Simulation summary

monoclinic HfO<sub>4</sub>Zr [P2/c, no. 13] / RPBE / E<sub>ads</sub>(H) from RPBE 1.33 eV